B2 RuTi, (110) surface plane, slab thickness = 8.6 Å
functional: DFT (PBEsol)
E_vac − EF: 4.6 eV

ordered Si0.5Ge0.5 (space group Imm2, orthorhombic), (100) surface plane, H-capped slab of thickness 5.9 Å
functional: HSE06@PBE
calculated VBM–CBM gap: 2.2 eV
observed: Si0.5Ge0.5 (alloy, amorphous): optical gap = 1.43 eV (film, hydrogenated a-Si,Ge:H, about 50 at.% Ge, magnetron sputtered, Tauc plot)

In3GaTeSe3 (space group P3m1)
functional: r2SCAN+D3(BJ)
E_f: -0.6 eV atom⁻¹

TaNbCN (space group Pm, monoclinic), neutral missing tantalum atom (site 1 of 3), calculated in a cell of 24 atoms
functional: DFT (PBEsol)
mean density of states in a window of roughly ±0.4 eV centred on EF: 0.354 states/eV per atom

ZrWC2 (zirconium tungsten carbide) (space group P-6m2, hexagonal), (11-20) surface plane, slab thickness = 7.6 Å
functional: AM05
mean density of states in a window of roughly ±0.2 eV centred on EF: 0.489 states/eV per atom

ScInO3 (space group R-3), (0001) surface, 4.7 Å film
functional: DFT-LDA
average distance from each atom to its closest neighbor: 1.992 Å
vertical distance between the film's topmost and bottommost nuclei: 3.107 Å
minimum distance between any two atoms: 1.973 Å

ordered Hf0.5Zr0.5O2 (space group Pc, monoclinic), (010) surface plane, slab thickness = 10.1 Å
functional: DFT (PBEsol)
electron affinity χ: 3.7 eV

Y3ScB8 (yttrium scandium boride) (space group P6/mmm, hexagonal)
functional: r2SCAN meta-GGA
ρ: 4.725 g cm⁻³
average distance from each atom to its closest neighbor: 2.129 Å
cell parameter a: 6.531 Å
unit cell dimension c: 3.788 Å
Sc–neighbour distance averaged over the 12 closest atoms: 2.639 Å
Y–neighbour distance averaged over the 12 closest atoms: 2.684 Å

AgCu2Sn intermetallic (space group P21/m, monoclinic), neutral missing silver atom, vs. pure elements, 32 atoms/cell
functional: SevenNet-l3i5 (machine-learned potential)
defect formation energy: 0.3 eV

TiMoN (space group I41md), (110) surface, 7.4 Å film
functional: r2SCAN meta-GGA
remark: doubtful: it includes the strain energy of another functional's geometry
surface energy γ: 2.9 J m⁻²

BiSbTe3, isolated sheet
functional: revPBE+D3(BJ)
IP: 4.9 eV

WSSe (space group Imm2, orthorhombic), isolated sheet, 2 monolayers
functional: DFT-LDA
electron affinity χ: 4.1 eV

Zr4CN3 (space group C2/m), S substituting for N (site 2 of 2), 16.7% S
functional: r2SCAN meta-GGA
remark: doubtful: the average over energy may be far from the value at the Fermi level itself, and can even change the other way
mean density of states in a window of roughly ±0.4 eV centred on EF: 0.273 states/eV per atom

monoclinic indium(II) selenide, isolated sheet, 2 monolayers
functional: DFT-LDA
calculated direct band gap: 1.648 eV
observed: bulk InSe (layered): smallest direct gap = 1.42 eV (optical)

alpha-aluminum(III) oxide (space group R-3c, rhombohedral), (0001) surface plane, slab thickness = 4.4 Å
functional: r2SCAN meta-GGA
calculated direct band gap: 4.045 eV
observed: bulk Al2O3 (α (corundum), R-3c): band gap = 9.0 eV (approximate value)

wurtzite zinc telluride (space group P63mc, hexagonal), (10-10) surface plane, slab thickness = 7.4 Å
functional: PBE+D3(BJ)
IP: 5.2 eV
observed: ZnTe (F-43m): ionisation energy = 5.79 eV

K2AuSb (potassium gold antimonide) (space group Cmcm, orthorhombic)
functional: DFT (PBEsol)
remark: doubtful: it includes the strain energy of another functional's geometry
E_f: -0.5 eV atom⁻¹

SrNi2Ge2 (strontium nickel germanide) (space group I4/mmm, tetragonal), (101) surface plane, slab thickness = 11.5 Å
functional: DFT (PBE)
E_vac − EF: 4.2 eV

lithium gallium disulfide (LiGaS2) (space group R3m, rhombohedral), neutral missing gallium atom, calculated in a cell of 28 atoms
functional: PBE+D3(BJ)
remark: doubtful: the moment doesn't fit the electron count, so bands are partly filled on this k-mesh
total spin magnetic moment of the cell: 1.224 μB
maximum spin magnetic moment on a single atom: 0.584 μB

Pt2NiCuAl5 intermetallic (space group P3m1, trigonal), (11-20) surface plane, slab thickness = 4.0 Å
functional: r2SCAN meta-GGA
E_vac − EF: 4.5 eV

tellurium(IV) oxide (TeO2) (space group P43212, tetragonal), (001) surface plane, slab thickness = 7.4 Å
functional: DFT (PBEsol)
average distance from each atom to its closest neighbor: 1.886 Å
vertical distance between the film's topmost and bottommost nuclei: 5.770 Å
minimum distance between any two atoms: 1.883 Å

Fe4Co3NiAl8 intermetallic (space group Pm-3m, cubic)
functional: PET-OMat-S (machine-learned potential)
compression modulus: 172 GPa

Ni3Cd2Sn2 intermetallic (space group C2/m, monoclinic)
functional: PET-OMat-S (machine-learned potential)
compression modulus: 83 GPa

ordered Sn0.5Si0.5O2 (space group P-421m, tetragonal), (100) surface plane, slab thickness = 4.5 Å
functional: SevenNet-0 (machine-learned potential)
surface energy γ: 0.3 J m⁻²